Computed values

crystal & symmetry & functional & result \\
\hline
B$_{2}$Co$_{2}$Y & I4/mmm, No. 139 & r2SCAN meta-GGA & lowest principal value of ρ$_{e}$-ph at 300 K from the r2SCAN functional 9.57 μΩ-cm; r2SCAN electrical resistivity anisotropy ratio (max/min) 1.55; phonon-limited resistivity at 77 K from the Ziman formula (r2SCAN) 1.11 μΩ-cm; temperature coefficient of the phonon-limited resistivity at 300 K in r2SCAN 0.44 % per K; electron mean free time in the Drude model at 300 K 20.8 fs; unscreened plasma frequency ω$_{p}$ from the r²SCAN functional 4.34 eV \\
B1 columbium carbide & - & r2SCAN meta-GGA & lowest principal value of ρ$_{e}$-ph at 300 K from the r2SCAN functional 23.32 μΩ-cm; r2SCAN electrical resistivity anisotropy ratio (max/min) 1; electron-phonon resistivity at 77 K in the Ziman approximation 3.00 μΩ-cm; temperature coefficient of the phonon-limited resistivity at 300 K in r2SCAN 0.40 % per K; τ$_{Drude}$ (300 K, r2SCAN) 3.6 fs; unscreened plasma frequency ω$_{p}$ from the r²SCAN functional 7.66 eV \\
Al$_{2}$Si$_{2}$Y & P-3m1, No. 164 & r2SCAN meta-GGA & lowest principal value of ρ$_{e}$-ph at 300 K from the r2SCAN functional 10.48 μΩ-cm; r2SCAN electrical resistivity anisotropy ratio (max/min) 10.88; phonon-limited resistivity at 77 K from the Ziman formula (r2SCAN) 1.90 μΩ-cm; phonon-limited TCR at 300 K 0.389 % per K; τ$_{Drude}$ (300 K, r2SCAN) 14.6 fs; unscreened plasma frequency ω$_{p}$ from the r²SCAN functional 4.73 eV \\
AlLi$_{2}$Pt & F-43m, No. 216 & r2SCAN meta-GGA & lowest principal value of ρ$_{e}$-ph at 300 K from the r2SCAN functional 7.23 μΩ-cm; r2SCAN electrical resistivity anisotropy ratio (max/min) 1; phonon-limited resistivity at 77 K from the Ziman formula (r2SCAN) 1.03 μΩ-cm; temperature coefficient of the phonon-limited resistivity at 300 K in r2SCAN 0.39 % per K; electron mean free time in the Drude model at 300 K 11.8 fs; unscreened plasma frequency ω$_{p}$ from the r²SCAN functional 7.56 eV \\